Calculated properties

r2SCAN meta-GGA run on Nb₃Rh₃Ir₂ (#47) finished: average Bader volume of Nb = 12.6 Å³, average Bader volume of Rh = 15.6 Å³, average Bader volume of Ir = 18.6 Å³
r2SCAN meta-GGA run on Ca₄CuIn (#15) finished: average Bader volume of Ca = 19.0 Å³, average Bader volume of Cu = 39.6 Å³, average Bader volume of In = 68.6 Å³
r2SCAN meta-GGA run on Mn₃Rh₁₃ (#38) finished: average Bader volume of Mn = 10.2 Å³, average Bader volume of Rh = 14.5 Å³
r2SCAN meta-GGA run on BaYPd2P2 (P-3m1) finished: average Bader volume of Ba = 25.9 Å³, average Bader volume of Y = 14.7 Å³, average Bader volume of Pd = 21.4 Å³, average Bader volume of P = 22.8 Å³
r2SCAN meta-GGA run on MgAu₂Al (#194) finished: average Bader volume of Mg = 6.0 Å³, average Bader volume of Au = 28.4 Å³, average Bader volume of Al = 8.6 Å³
r2SCAN meta-GGA run on SrHfO₃ (#63) finished: average Bader volume of Sr = 16.5 Å³, average Bader volume of Hf = 9.7 Å³, average Bader volume of O = 14.1 Å³
r2SCAN+rVV10 run on KYCl₄ (#13) finished: average Bader volume of K = 20.6 Å³, average Bader volume of Y = 14.4 Å³, average Bader volume of Cl = 34.6 Å³
r2SCAN meta-GGA run on Sc₅Zr₄Zn (#123) finished: average Bader volume of Sc = 14.5 Å³, average Bader volume of Zr = 32.3 Å³, average Bader volume of Zn = 25.6 Å³
r2SCAN meta-GGA run on Mg3Mn2Ga (Fd-3m) finished: average Bader volume of Mg = 9.2 Å³, average Bader volume of Mn = 29.5 Å³, average Bader volume of Ga = 24.3 Å³
r2SCAN meta-GGA run on Y₃PtAu₂ (#123) finished: average Bader volume of Y = 15.2 Å³, average Bader volume of Pt = 29.2 Å³, average Bader volume of Au = 29.8 Å³
r2SCAN+rVV10 run on Ba₁₂Pt₅Ag (#12) finished: average Bader volume of Ba = 46.0 Å³, average Bader volume of Pt = 43.7 Å³, average Bader volume of Ag = 47.7 Å³
r2SCAN+rVV10 run on CuGa₂Se₃Br (#8) finished: average Bader volume of Cu = 15.2 Å³, average Bader volume of Ga = 14.4 Å³, average Bader volume of Se = 30.3 Å³, average Bader volume of Br = 33.6 Å³